First-principles data

Zn2Cd6S7Se in #156 was studied in SevenNet-0 (machine-learned potential) (remark: without LO-TO splitting), where its top zone-centre optical mode equals 292 cm⁻¹. Within EAM (force field), MoPt3Co2 in #187 (remark: without LO-TO splitting) is found to have a top zone-centre optical mode of 265 cm⁻¹. Within PBEsol, Zr4Co5Ag3Sn4 in #215 (remark: without LO-TO splitting) is found to have a top zone-centre optical mode of 224 cm⁻¹. Co3PdNi2 in P3m1 was studied in EAM (force field) (remark: without LO-TO splitting), where its top zone-centre optical mode equals 306 cm⁻¹. Within PET-OMAD-S (machine-learned potential), PbZn2Se2Te in #71 (remark: without LO-TO splitting) is found to have a top zone-centre optical mode of 182 cm⁻¹. MnPt3Ni4 in P4/mmm was studied in r2SCAN (remark: not the ground state; doubtful; without LO-TO splitting), where its top zone-centre optical mode equals 261 cm⁻¹. Within PET-MAD-S 1.6 (machine-learned potential), AuAg4 in #139 (remark: without LO-TO splitting) is found to have a top zone-centre optical mode of 150 cm⁻¹. Within PBEsol, Cs2AgAuSe2 in #187 (remark: without LO-TO splitting) is found to have a top zone-centre optical mode of 157 cm⁻¹.